crystal	symmetry	case	method	remark	result
ZrSi₂	Cmcm, No. 63	vacancy-mediated copper diffusion, on Si's site, paired with a vacancy of Si, axes c < a < b	optB86b-vdW on r2SCAN geometries	not checked against measurements; activation energies built on it missed their lab check	migration barrier (along [001]) 1.13 eV; upper bound on the migration barrier (within the (010) plane) 1.19 eV; upper bound on the migration barrier (in all three dimensions) 1.90 eV; top of the highest hop in which the guest moves (above the lowest guest-vacancy pair) 1.13 eV
Si(111), with one OH on each top Si atom	-	etch step (*Si)3Si(OH) + HCl(g) → (*Si)3SiCl + H2O(g) (HCl replacing OH), 1.15 nm² cell	rev-vdW-DF2//r2SCAN+rVV10	not checked against measurements; a proton is already shared or passed in the adsorbed state	adsorption energy before reaction (negative if bound) -0.57 eV
first-order saddle point for C diffusion into the stepped Rh(211) surface	-	1.4 C atoms/nm², between its most stable site on the surface and that up to 2.15 Å deep	rev-vdW-DF2	-	largest displacement of a host atom 0.70 Å; strain energy of the host lattice 1.35 eV
the reaction N2O* → N2* + O* on Ru(0001) precovered with 2.5 acac per nm²	-	1.59 nm² cell, acac: acetylacetonate	rev-vdW-DF2	-	N-O distance in the transition state (breaking bond) 1.69 Å; magnitude of the transition state's imaginary frequency (rigid slab) 418 cm-1; net Bader charge on the adsorbate in the transition state -1.39 e; zero-point correction to the forward barrier -0.04 eV
initially bare TiN(100), then modified (N replaced by O: 8.4 per nm²)	-	recoil ejection of TiO from the surface, kick along the outward normal to the group TiO as a whole with ligands that it shared with its neighbours, which has 2 Ti-N, 2 Ti-O and 4 O-Ti bonds to the surface and whose Ti lies 0.36 Å below the highest atom, 0.71 nm² cell at 0 K	r2SCAN+rVV10 on r2SCAN geometries	not checked against measurements	frozen-atom removal energy (to take neutral TiO far away with every atom frozen) 11.17 eV
a single W adatom on Au(111) under 3% of biaxial tension	-	-	r2SCAN+rVV10	this method missed its lab check on metal adatoms; one such structure, met by chance	adsorption energy from the free atom, once it has entered or rearranged the surface -5.158 eV
the reaction Co(iPr-dad)2* → Co(CH3CH(CH3)NCHCNCH(CH3)CH3)(iPr-dad)* + H* on Si-terminated CoSi2(111) precovered with 0.7 iPr-dad per nm²	-	1.49 nm² cell, iPr-dad: 1,4-diisopropyl-1,4-diazabutadiene	RPBE//rev-vdW-DF2	any barrier to entering the layer is left out	energy of the transition state relative to the gas-phase reactant 2.46 eV
monoclinic HfO₂(001) bearing 7.6 bridging OH per nm² (hydroxylated)	-	reaction O-H* + (O)2Zr(C5H5)(NMe2)* → (O)3Zr(C5H5)* + HNMe2 (later ligand exchange; following O-H* + ZrCp(NMe2)3 → O-Zr(C5H5)(NMe2)2* + HNMe2 and then O-H* + O-Zr(C5H5)(NMe2)2* → (O)2Zr(C5H5)(NMe2)* + HNMe2; the grafted Zr is bonded to three O of the surface), 1.06 nm² cell	HSE06-D3(BJ)//r2SCAN+rVV10	-	lowest unoccupied level of the slab (after the step, with any gaseous product gone, relative to vacuum) -2.14 eV
4H-SiC(0001):H	-	reaction SiH4(g) + H* → SiH3* + H2(g) (exchange with a surface group; the molecule's Si atom gives one of its own H atoms to the leaving group, and takes the surface's) at a surface Si atom, 0.98 nm² cell	HSE06-D3(BJ)//r2SCAN+rVV10	not checked against measurements	reaction energy (from the separated reactants to the separated products, at the best site found) 0.00 eV
Ni(acac)2 adsorbed on Al-terminated Ni2Al3(10-11)	-	acac: acetylacetonate	RPBE//rev-vdW-DF2	the same calculation in rev-vdW-DF2 missed its lab check	adsorption energy (negative if bound) -3.05 eV; formation energy (against Ni(s), CH4(g), H2O(g) and H2(g)) 9.80 eV
GaN	-	hydrogen–tin defect pair (Hᵢ–Sn_Ga), net spin 1 μB at charge +1 and 0 μB at charge 0, in a metastable form at charge +1	DD-r2SCAN	one charge is never the lowest (negative U); from an extrapolated curve; such barriers missed their lab check, and real ones can be far lower	classical capture barrier from the configuration-coordinate curves (electron capture at charge +1) 0.24 eV
HfZrO4	Pc	Y on Zr's site, net spin 2 μB at charge +1 and 1 μB at charge 0	DD-r2SCAN + one-dimensional multiphonon theory with HSE06 coupling	the same atoms are lower as another defect; the host also self-traps holes; from an extrapolated curve; near or past the s-wave limit, so it only shows fast capture; such values missed their lab check badly, and real capture can be far faster	direct multiphonon capture cross-section at 300 K (hole capture at charge 0) 2.2e-14 cm²